DFT results

two-atom system of uncharged Br and Te in free space, lowest electronic state found, relative to the separate atoms by scalar-relativistic MP2 (remark: not checked against measurements) => interaction energy ΔE_int at 1.2 Å 97.07 eV, interaction energy ΔE_int at 1.3 Å 65.32 eV, interaction energy ΔE_int at 1.4 Å 43.48 eV, interaction energy ΔE_int at 1.5 Å 28.31 eV, interaction energy ΔE_int at 1.6 Å 17.82 eV, interaction energy ΔE_int at 1.8 Å 5.734 eV
two-atom system of uncharged Ar and In in free space, lowest electronic state found, relative to the separate atoms by scalar-relativistic PBE0 (remark: not checked against measurements) => interaction energy ΔE_int at 3.25 Å 0.033 eV